First-principles data

When a neutral vacant oxygen site (Va_O) in rhombohedral B2HgO6Sn (R-3) (40-atom supercell, referenced to the pure elements) is calculated with MACE-MPA-0 (machine-learned potential), the formation energy is 4.88 eV.